r²SCAN run on SnO2 (space group P42/mnm), rutile-type structure, in tension along [100], other stresses relaxed (remark: not checked against measurements; approximate; only a few wavevectors were tested) finished: soft-phonon-limited theoretical strength (true stress) = 25.7 GPa, relative elongation ΔL/L_0 at the first loss of stability = 23.1 %
r²SCAN run on ruthenium monosilicide (RuSi) (space group Pm-3m), under uniaxial strain perpendicular to (111), in-plane lattice parameters fixed (remark: not checked against measurements; approximate; only a few wavevectors were tested) finished: soft-phonon-limited theoretical strength (true stress) = 19.6 GPa, relative elongation ΔL/L_0 at the first loss of stability = 7.0 %
r²SCAN+rVV10 run on tungsten disulfide (WS2) (space group P63/mmc), 2H, (10-10)[-12-10] shear, all other stress components relaxed (remark: not checked against measurements; approximate; only a few wavevectors were tested) finished: elastic-instability-limited theoretical strength (true stress) = 11.4 GPa, critical engineering shear strain γ_c for the first lattice instability = 13.9 %